We ran r2SCAN on Si-site Cr at an a-type TED in silicon carbide (SiC) (P63mc, no. 186) (4H polytype, Burgers vector 1/3⟨11-20⟩, line along [0001], glide plane (1-100), lowest core structure found, one defect per 10.1 Å of line) (remark: this method missed its lab check in Si; may not be converged with the cell's size; a better reconstructed core would probably bind less) and found that its Eb to the dislocation (Eb > 0 attractive), EF − E_VBM = 0.69 eV is 2.10 eV and its Eb to the dislocation (Eb > 0 attractive), EF − E_VBM = 1.38 eV is 2.35 eV. We ran HSE06 on r2SCAN geometries on interstitial Pd at the Lomer edge dislocation in Si (Fd-3m) (Burgers vector 1/2⟨110⟩, line along ⟨110⟩, glide plane (001), core structure: 5/7 ring, one defect per 15.4 Å of line) (remark: the same calculation in r2SCAN missed its lab check; the crystal between the cell's cores is strongly sheared) and found that its Eb to the dislocation (Eb > 0 attractive), EF − E_VBM = 0.23 eV is 0.92 eV and its Eb to the dislocation (Eb > 0 attractive), EF − E_VBM = 0.93 eV is 0.92 eV.